First-principles data

r²SCAN+rVV10 predicts that the reaction SiH4(g) → SiH3* + H* (dissociative adsorption) at two neighbouring top atoms (bare Si and bare Si) on H-covered Si(111) surface, apart from the reacting sites (1.15 nm² surface cell) (remark: not checked against measurements) has an adsorption energy before reaction (negative if bound) of -0.20 eV and a reaction energy (from the separated reactants to the product) of -2.50 eV.
r²SCAN+rVV10 gives the etch step (*GeH)(*Si)2SiH + H2O(g) → (*GeH)(*Si)SiH(OH) + *SiH (H2O breaking the Si-Si back bond) on Si0.5Ge0.5(100)-(2×1), with one H on each dimer atom (at the Si that starts bonded to H at 1.49, Si at 2.35, Si at 2.36 and Ge at 2.46 Å, whose 2.36 Å bond breaks, 1.22 nm² cell) (remark: not checked against measurements; one random arrangement of the alloy) an adsorption energy before reaction (negative if bound) of -0.25 eV, a reaction energy (from the separated reactants to the product) of -0.18 eV and a reaction energy (from the separated reactants to the product, at the best site found) of -0.23 eV.
HSE06-D3(BJ)//r²SCAN+rVV10 with a CCSD(T) cluster correction predicts that the etch step (*N)2(*NH)GeF + HF(g) → (*N)2GeF2···*NH2 (HF adding across the Ge-N back bond (to *NH); Ge in place of the reacting Si atom) on β-Si3N4(0001) with surface group densities of 6.0 nm⁻² for NH2 and 6.0 nm⁻² for NH (1.50 nm² surface cell) (remark: not checked against measurements) has an adsorption energy before reaction (negative if bound) of -0.71 eV and a reaction energy (from the separated reactants to the product) of 0.12 eV.
r²SCAN+rVV10 gives the reaction O-SiMe3* + InMe3 → O-InMe2* + SiMe4 (inhibitor's displacement; following O-H* + SiMe3(NMe2) → O-SiMe3* + HNMe2; the grafted Si is bonded to one O of the surface) on hydroxylated (101) surface of α-cristobalite SiO2, 4.9 OH nm⁻², all single silanols (1.63 nm² surface cell) (remark: not checked against measurements) an adsorption energy before reaction (negative if bound) of -0.95 eV, a reaction energy (from the separated reactants to the separated products) of -0.30 eV, a reaction energy (from the separated reactants to the adsorbed products, before desorption) of -0.79 eV and a desorption energy of the gaseous product of 0.48 eV.
HSE06-D3(BJ)//r²SCAN+rVV10 predicts that the reaction Si3H8(g) → SiH(SiH3)2* + H* (dissociative adsorption) at neighbouring atoms of two dimers in one row (bare Ge and bare Ge) on clean Ge(001)-(2×1) surface (2.56 nm² surface cell) (remark: not checked against measurements) has an adsorption energy before reaction (negative if bound) of -1.07 eV and a reaction energy (from the separated reactants to the product) of -1.95 eV.
ωB97M-V//r²SCAN+rVV10 predicts that the reaction SiHCl3(g) → SiHCl2* + Cl* (dissociative adsorption; SiHCl2 goes to the C atom and Cl to the Si atom) at two bonded surface atoms (bare Si and bare C) on otherwise H-covered 4H-SiC(11-20) (1.07 nm² cell) (remark: not checked against measurements) has an adsorption energy before reaction (negative if bound) of -0.64 eV and a reaction energy (from the separated reactants to the product) of -2.66 eV.
rev-vdW-DF2//r²SCAN+rVV10 predicts that the reaction Al(CH3)3(g) → Al(CH3)2* + CH3* (dissociative adsorption; Al(CH3)2 goes to the N atom and CH3 to the Ga atom) at two top atoms that surface each other across a trough (bare Ga and bare N) on unpassivated clean GaN(10-10) surface (1.32 nm² surface cell) (remark: not checked against measurements) has an adsorption energy before reaction (negative if bound) of -1.80 eV and a reaction energy (from the separated reactants to the product) of -2.14 eV.
RPBE//r²SCAN+rVV10 gives the reaction BH3(g) → BH2* + H* (dissociative adsorption) at the two atoms of one dimer (bare Si and bare Si) on clean Si(001)-(2×1) with one subsurface As atom just below the reaction site (2.36 nm² surface cell) (remark: not checked against measurements) an adsorption energy before reaction (negative if bound) of -1.46 eV and a reaction energy (from the separated reactants to the product) of -1.42 eV.
HSE06-D3(BJ)//r²SCAN+rVV10 gives the reaction OH* + CF3COOH → O2CCF3* + H2O (surface group's replacement) on hydroxylated monoclinic HfO2(-111) with 2.3×10¹⁴ cm⁻² terminal and 2.3×10¹⁴ cm⁻² bridging OH groups (1.31 nm² surface cell) (remark: not checked against measurements; a more strongly bound state lies off this path) an adsorption energy before reaction (negative if bound) of -0.82 eV.
r²SCAN+rVV10 gives the ligand transfer F* + GaCl3 → Cl* + GaFCl2, which hands Cl to a top Zn atom (originally bonded to 4 F and 1 O) on fluorinated wurtzite ZnO(10-10), with 11.9 F per nm² (1.34 nm² cell) (remark: not checked against measurements; the surface is metastable, as it has a lower form) an adsorption energy before reaction (negative if bound) of -1.40 eV and a reaction energy (from the separated reactants to the separated products, in the surface's lowest form found) of -0.23 eV.
RPBE//r²SCAN+rVV10 predicts that the reaction PH3(g) → PH2* + H* (dissociative adsorption; PH2 goes to the Ga atom and H to the As atom) at two top atoms that surface each other across a trough (bare Ga and bare As) on unpassivated clean GaAs(110) surface (1.35 nm² surface cell) (remark: not checked against measurements) has an adsorption energy before reaction (negative if bound) of -0.18 eV and a reaction energy (from the separated reactants to the product) of 0.31 eV.
rev-vdW-DF2//r²SCAN+rVV10 predicts that the ligand transfer F* + HI → I* + HF, which hands I to a top In atom (originally bonded to 3 O and 3 F) on fluorinated bixbyite In2O3(111), with 3.4 F per nm² (1.78 nm² cell) (remark: not checked against measurements) has an adsorption energy before reaction (negative if bound) of -0.25 eV, a reaction energy (from the separated reactants to the separated products) of -0.60 eV, a reaction energy (from the separated reactants to the adsorbed products, before desorption) of -1.53 eV and a desorption energy of the gaseous product of 0.93 eV.
rev-vdW-DF2//r²SCAN+rVV10 gives the reaction O-H* + AlEt3 → O-AlEt2* + C2H6 (first ligand exchange) on hydroxylated m-ZrO2(001) with 7.5 bridging OH groups per nm² (1.07 nm² surface cell) (remark: not checked against measurements) an adsorption energy before reaction (negative if bound) of -1.54 eV, a reaction energy (from the separated reactants to the separated products) of -2.27 eV, a reaction energy (from the separated reactants to the separated products, at the best site found) of -3.11 eV, a reaction energy (from the separated reactants to the adsorbed products, before desorption) of -2.55 eV and a desorption energy of the gaseous product of 0.28 eV.